{"formula": "amorphous InGaZnO4 quenched at 270 K/ps", "case": "Zn atom (bonded to 4 O at 1.89 to 2.16 Å), defect-free, melt-quenched sample 4", "xc": "r²SCAN", "remark": "such values missed their lab check; a learned potential made the glass", "nuclear quadrupole coupling constant C_Q of ⁶⁷Zn [MHz]": 39.5, "asymmetry η_Q of the quadrupole coupling tensor": 0.31}